Calculated properties

crystal; symmetry; method; result
TlVHCl6; P1; r²SCAN+U+rVV10; "energy above the convex hull 66 meV atom⁻¹; crystallographic density Dx 3.40 g cm⁻³; DFT+SOC formation energy -1.037 eV per atom"
LaAl7; Fm-3m; DFT-r2SCAN; E_form 0.0 eV per atom
C6H8Br2HgN2; P-1; r²SCAN+rVV10; E_form -0.1 eV per atom
Li(XeF2)3(AsF6); P21; r²SCAN + spin-orbit coupling; "spin splitting ΔEVB 34 meV; valence-band linear Rashba/Dresselhaus spin-splitting coefficient 0.15 eV Å; spin splitting of the conduction band 0.00 meV; conduction-band spin-splitting constant α 0.07 eV Å"
Pd4Ga3; R-3; DFT-r2SCAN; "mean Bader effective charge QB of Pd -0.44 e; mean Bader effective charge QB of Ga 0.59 e"
Rb2Mg2InBr7; I4/mmm; r²SCAN+rVV10; "energy above the convex hull 39 meV atom⁻¹; cohesive energy 3.15 eV per atom; crystallographic density Dx 3.94 g cm⁻³"
ZrAgAu; P21/m; DFT-r2SCAN; density of states at the Fermi level 0.29 per eV per atom
Rb2NaHfOF5; I4mm; DFT-HSE06; calculated bandgap energy 6.6 eV
Ca2MnPd5Cu2; P4/mbm; DFT-r2SCAN; "occupation n_3d per Mn atom 5.3; centroid of the occupied Mn 3d PDOS (EF = 0) -3.53 eV; occupation n_4d per Pd atom 9.5; centroid of the occupied Pd 4d PDOS (EF = 0) -2.80 eV; occupation n_3d per Cu atom 9.8; centroid of the occupied Cu 3d PDOS (EF = 0) -2.70 eV"
NiCo2SiO4; Cm; r²SCAN+U; "valence-band effective DOS at 300 K 1.4e+20 cm^-3; spacing between the uppermost valence band and the next one of like spin 0.54 eV; energy distance to the opposite-spin VBM 1.03 eV"
Sc6Au5In; Immm; DFT-r2SCAN; "occupation n_5p per In atom 2.9; centroid of the occupied In 5p PDOS (EF = 0) -2.62 eV"
Zr4NbC5; I4/mmm; DFT-r2SCAN; "occupation n_4d per Zr atom 2.8; occupation n_4d per Nb atom 3.8; occupation n_2p per C atom 3.3; centroid of the occupied C 2p PDOS (EF = 0) -3.14 eV"
Sr4SnI4; C2/m; r²SCAN+rVV10; "me*[010] 0.26 m_0; effective electron mass at 4° to the [10−1] direction 0.41 m_0; electron effective mass at 21° from the normal to the ab plane 1.1 m_0"
Na3LaSm2Se6; C2/m; r²SCAN+rVV10; "me*[010] 0.49 m_0; electron effective mass at 5° from the a axis 0.50 m_0; electron effective mass at 5° from the normal to the ab plane 0.62 m_0"
MnICl; P21/m; r²SCAN+U+rVV10; "mh* (∥ b) 0.29 m_0; hole effective mass at 10° from the c axis 4.4 m_0; m* of holes at 10° from the normal to (100) 12 m_0"
TaRuB; Pmma; DFT-r2SCAN; "mean Bader effective charge QB of Ta 1.53 e; mean Bader effective charge QB of Ru -0.63 e; mean Bader effective charge QB of B -0.90 e"